{"formula": "ordered Hf0.5Ti0.5Ga2", "sg": "#119", "case": "In incorporated on the Ga sublattice (next to 6 Ga, 2 Hf and 4 Ti), site fraction 1/16", "xc": "PET-OMAD-S (machine-learned potential)", "substitution energy [eV]": 0.70}